Simulation summary

Formula & Case & Method & Remark & Result \\
\hline
MoOCl4 adsorbed on Si-terminated tetragonal MoSi2(112) precovered with 12.1 O per nm² & 1.24 nm² cell & optB88-vdW//rev-vdW-DF2 & the same calculation in rev-vdW-DF2 missed its lab check on clean surfaces; the surface itself rearranges; an adsorbed state may be short-lived; it may split as it lands; the layer has a lower arrangement that the search missed; may include a further rebuilding of the surface; it binds differently on the clean surface & change in adsorption energy from the clean surface (positive if weaker) 0.83 eV \\
a-InGaZnO (In:Ga:Zn = 1:4:1) & O atom (bonded to 2 In and 2 Ga; 3.79 Å from the defect) at interstitial H (charge -1; as a hydroxyl; nearest metals Ga at 2.4 Å, Ga at 2.5 Å, Ga at 2.9 Å, In at 3.1 Å and Ga at 3.3 Å) & DFT (r2SCAN) & such values missed their lab check; a learned potential made the glass; metals trap two of the electrons, and in HSE06 such forms are almost never as stable as charge +1 & quadrupole coupling C_Q of ¹⁷O -2.14 MHz; field-gradient asymmetry η 0.57 \\
gas-phase reaction AlCl2(OMe) → AlCl(OMe) + Cl & - & PBE0-D3(BJ) & not checked against measurements & bond dissociation enthalpy at 298 K 475.6 kJ/mol; reaction entropy at 298 K and 1 bar 135 J/(mol K) \\
gas-phase reaction Mg(OiPr)2 → Mg(OiPr) + OiPr & - & r2SCAN-D4//PBE0-D3(BJ) & not checked against measurements & bond dissociation enthalpy at 298 K 370.1 kJ/mol \\
gaseous NbO(OMe)3 & name: trimethoxooxoniobium & ωB97M-V without VV10//ωB97X-D3(BJ) & not checked against measurements & mean static electronic polarizability 14.3 Å³ \\
O vacancy with added H near the interface of SiO2 on the polar faces of 4H-SiC & depth 0.9 Å from interface 1 into amorphous SiO₂, 4H-SiC Si face (0001) & hybrid DFT (HSE06) & one site in one model; the passivant doesn't stay bonded at the defect & net spin moment (charge state +2) 1 μB; length of the H atom's shortest bond, to O (charge state +2) 1.003 Å; intrinsic atomic orbital (IAO) charge of the H atom (charge state +2) 0.41 e; largest Hirshfeld spin of one atom, on Si (charge state +2) 0.56 μB \\
gas-phase dissociative electron attachment e⁻ + ZnMe(OCH2CF3) → ZnMe⁻ + OCH2CF3 & - & r2SCAN-D4//ωB97X-D3(BJ) & not checked against measurements & thermochemical threshold energy at 0 K 3.09 eV \\
clean Si(001)-(2×1) with one C atom in the nearest equivalent top-layer site not bonded to the reaction site & reaction SiH2Cl2(g) → SiHCl2* + H* (dissociative adsorption) at the two atoms of one dimer (bare Si and bare Si), 2.36 nm² surface cell & HSE06-D3(BJ)//r2SCAN+rVV10 & r2SCAN+rVV10 missed its lab check on barriers & activation barrier (from the adsorbed state) 0.22 eV; transition-state energy (relative to the separated reactants) -0.38 eV; reverse barrier 2.23 eV; overall barrier (largest rise from any state to a later one) 0.22 eV \\
substitutional N on the Se site in a freestanding puckered GeSe monolayer & - & r2SCAN+rVV10 & not checked against measurements & formation energy when neutral (from N2 gas and solid Se) 1.76 eV \\
(0001)-oriented β-Si₃N₄ with 6.0 NH₂ and 6.0 NH surface species per nm² & gain peak (mostly the antisymmetric N-H stretch of hydrogen-bonded NH2 bonded to Si) in the infrared difference spectrum (after less before, reacting groups only, field normal to the surface, 20 cm-1 line width) of the step Mo(CO)6 → Mo(CO)5* + CO, cell area 1.5 nm² & r2SCAN+rVV10 & not checked against measurements; the product may have lower forms & infrared intensity gained (per cell, as that of one line of the same height) 20 km/mol \\
free-standing rock-salt (Fm-3m) MgO(100) slab with 8 cation layers & 2×2 supercell, 4 H₂O adsorbed on each surface per 35 Å² cell & r2SCAN+rVV10 & not checked against measurements & spacing between cation layers 1 and 2 (counted from the surface, mean of both faces) 2.138 Å; spacing between cation layers 2 and 3 (counted from the surface, mean of both faces) 2.088 Å; spacing between cation layers 3 and 4 (counted from the surface, mean of both faces) 2.096 Å; spacing between cation layers 4 and 5 (counted from the surface, mean of both faces) 2.094 Å \\
bare Ru(0001) & C atom (in C4H12N2Si; bonded to 3 H and N; one of 4 alike) of reacted SiH2(NMe2)2 (split into C4H13N2Si (on Ru) and H (on Ru)), coverage 0.99 per nm² & PBEsol ΔSCF on r2SCAN+rVV10 geometries & its lab check passed, but had no case like this; other products may be lower; the hole is probably overscreened in this small cell; a charge-transfer final state, so the main line may lie higher & core-level C 1s binding energy (from the Fermi level, calibrated to one measured line) 285.62 eV \\
the aqueous cleavage of the Si-Ge bond of Si(GeH3)(OH)2-GeH3 (a cluster model of SiGe) by water (helped by F⁻) & 3 further explicit waters, etchant at 1 mol/L, direct path with no adduct & LC-ωPBE-D3(BJ)/SMD//B3LYP-D4 & this method missed its lab check; the change with temperature is unreliable; ωB97M-V's barriers for Ge and SiGe are far above those from measured etch rates & log10 of the Eyring rate per bond in s⁻¹ (80 °C, 1 mol/L of etchant) -0.4 \\
strained SiO₂ etching by HF₂⁻(aq) (ring cluster Si(OH)₂O(SiH₂O), Si-O bond broken at Si(OH)₂-O) & 3 extra explicit H2O, [etchant] = 1 M, associative pathway & DLPNO-CCSD(T)/CBS//B3LYP-D4 plus ωB97M-V/SMD solvation & this method missed its lab check & Gibbs energy of the reactant complex relative to the separated reactants (25 °C) 11.8 kJ/mol; Gibbs energy of the first transition state relative to the separated reactants (Si-F forms and H transfer, 25 °C) 26.3 kJ/mol; Gibbs energy of the intermediate relative to the separated reactants (adduct, 25 °C) -35.9 kJ/mol; Gibbs energy of the second transition state relative to the separated reactants (Si-O breaks and H transfer, 25 °C) -34.2 kJ/mol; Gibbs energy of the product complex relative to the separated reactants (25 °C) -101.7 kJ/mol \\
2×1-reconstructed Si(001) with rebonded SB steps, otherwise H-terminated & reaction SiH3CH3(g) → SiH2CH3* + H* (dissociative adsorption) at two neighbouring rebonded atoms at a step's foot (bare Si and bare Si), 4.73 nm² surface cell & transition-state theory on r2SCAN+rVV10 & this method missed its lab check on barriers; the saddle may be that of another motion & log10 of the rate of crossing the barrier in s⁻¹ (from the gas at 1 Torr, per free site, 400 °C) 3.4; log10 of the rate of crossing the barrier in s⁻¹ (from the gas at 1 Torr, per free site, 600 °C) 3.1; log10 of the rate of crossing the barrier in s⁻¹ (from the gas at 1 Torr, per free site, 800 °C) 3.0; log10 of the rate of crossing the barrier in s⁻¹ (from the gas at 1 Torr, per free site, 1000 °C) 3.0; log10 of the rate constant of crossing the barrier in s⁻¹ (from the adsorbed state, 400 °C) 11.7; log10 of the rate constant of crossing the barrier in s⁻¹ (from the adsorbed state, 600 °C) 11.8 \\
gas-phase reaction [Sb(OSiMe3)3]2 → 2 Sb(OSiMe3)3 & - & r2SCAN-D4//PBE0-D3(BJ) & not checked against measurements; the dimer is a loose pair & dissociation enthalpy at 298 K 58.9 kJ/mol \\